Computed values

GaPbO3 (space group P-31m) / PBE0-1/3+SOC / atomic volume: 15.3 Å³ per atom
SnSi2Ge3N8 (space group Pm) / LDA / atomic volume: 11.9 Å³ per atom
Ba2VSbO6 (space group Fm-3m) / PBEsol / formation enthalpy: -2.37 eV atom⁻¹
SnGe2C (space group R3m), -2% biaxial strain in the (0001) plane / PBEsol / theoretical band gap: 0.00 eV
Ti3In (space group I4/mmm) / r2SCAN+rVV10 / theoretical band gap: 0.00 eV
Sr2CdO3 (space group P-3m1) / LAK / theoretical band gap: 2.75 eV
ordered Ga0.25Al0.75N (space group Cm), -1.5% biaxial strain in the (001) plane, other dimensions held / r2SCAN / elastic strain energy: 8.039 meV per atom / average in-plane stress (σxx + σyy)/2 (tensile > 0): -7.948 GPa
NiPt2Cu (space group Pmmm) / PBEsol (remark: without LO-TO splitting) / highest-frequency Γ mode without LO–TO splitting: 244 cm⁻¹
HfZr2N (space group C2) / MS-PBEl / atomic volume: 17.9 Å³ per atom
FrCs3Br4 (space group Cmmm), -2.25% biaxial strain in the (010) plane, other dimensions held / r2SCAN / theoretical Eg^dir: 4.839 eV
Al3As2N (space group Cmc2_1) / r2SCAN / mean As–neighbor distance (4 nearest neighbors): 2.449 Å
Co2IrSi3 (space group P4/mmm), on the lattice of Ru2IrSi3 / HSE06 / theoretical band gap: 0.00 eV
HfV4Mo3 (space group P4/mmm) / PBEsol / mean density of states in a window of roughly ±0.2 eV centred on EF: 1.224 states/eV per atom
CaZnO2 (space group P3_121) / vdW-DF-cx / lowest zone-centre optic mode frequency (negative when imaginary): -55.13 cm⁻¹
TiAu2Al (space group P63/mmc) / HSE06 / atomic volume: 17.2 Å³ per atom
HfZr3Pd2 (space group P4mm) / PBEsol (remark: without LO-TO splitting) / highest-frequency Γ mode without LO–TO splitting: 225 cm⁻¹
Ba3CaFe2O9 (space group P-3m1) / HSE06 (remark: not the ground state) / theoretical band gap: 1.08 eV
Sr2Ca2Bi2S (space group I4/mmm), -4.5% uniaxial strain along [001] / HSE06 / ⟨ε⊥⟩: 0.704 %
ordered CsMg0.5Cd0.5As (space group P-4m2) / PET-MAD-S 1.6 (machine-learned potential) / atomic volume: 31.2 Å³ per atom
NbAl (space group Fd-3m), on the lattice of WAl / vdW-DF2 / lowest zone-centre optic mode frequency (negative when imaginary): 216.8 cm⁻¹
Ir3Cu (space group R-3m) / r2SCAN (remark: without LO-TO splitting) / highest-frequency Γ mode without LO–TO splitting: 249 cm⁻¹
Sr2PdPt (space group R3m) / r2SCAN / theoretical band gap: 0.00 eV
CaZr2TeO8 (space group Cmmm), +3% biaxial strain in the (001) plane / HSE06 / longest Te–neighbour distance in the first coordination sphere: 2.002 Å / strain along the (001) plane normal: -1.721 %
barium (Ba) (space group Im-3m), -3% biaxial strain in the (001) plane / r2SCAN+D3(BJ)-ATM / ab-plane ρ × λ: 24.28 10⁻¹⁶ Ω m² / ρλ along the c-axis: 21.54 10⁻¹⁶ Ω m² / elastic strain energy: 5.026 meV per atom / average in-plane stress (σxx + σyy)/2 (tensile > 0): -0.409 GPa